Computed values

Calculations on the iron–beryllium complex (Fe(Ga)–Be(Ga)) in wurtzite GaN [P63mc] (charge 0, spin 3, about C1 symmetry, nucleus: Ga with 4 N at 1.93 to 1.95 Å, 3.16 Å from the atom with the most spin) with HSE06 (remark: a state with opposed spins is lower; not HSE06's ground state; the isotropic part lacks core polarization) yield an isotropic hyperfine parameter a(⁶⁹Ga) of -11.2 MHz and a ⁶⁹Ga anisotropic hyperfine parameter b (A∥ = a + 2b) of 0.76 MHz.
Calculations on the lithium–aluminum complex (Li(Ga)–Al(Ga)) in monoclinic Ga2O3 (charge -1, spin 1/2, on the Ga site with 4 O at a mean 1.84 Å and the Ga site with 6 O at a mean 2.00 Å, about C1 symmetry, nucleus: Ga with 6 O at 1.93 to 2.09 Å, 2.01 Å from the atom with the most spin) with DD-PBE0 on HSE06 geometries (remark: the isotropic part lacks core polarization) yield an isotropic hyperfine parameter a(⁶⁹Ga) of -66.8 MHz and a ⁶⁹Ga anisotropic hyperfine parameter b (A∥ = a + 2b) of -0.92 MHz.
With DD-PBE0 on HSE06 geometries, we obtain for the selenium–oxygen complex (Se(As)–O(As)) in ZB GaAs (charge +1, spin 1/2, about Cs symmetry, nucleus: Ga with 4 As at 2.44 to 2.46 Å, 4.09 Å from the atom with the most spin, mean of 2 alike) (remark: this charge is never the stable one; the isotropic part lacks core polarization) an isotropic hyperfine parameter a(⁶⁹Ga) of 89.3 MHz and a ⁶⁹Ga anisotropic hyperfine parameter b (A∥ = a + 2b) of 6.19 MHz.